Simulation summary

AgCuAl$_3$ (space group P2/m), -0.5% uniaxial strain along [100] by LDA => density of electronic states g(E) within roughly 0.2 eV on either side of the Fermi level 0.294 states/eV per atom
MgCrPBr (space group Pmm2) by PBEsol => density of electronic states g(E) within roughly 0.2 eV on either side of the Fermi level 0.399 states/eV per atom, average Fermi velocity 2.813 10⁵ m/s, degree of spin polarisation around E$_F$ 100 %, maximum local spin moment 3.528 Bohr magnetons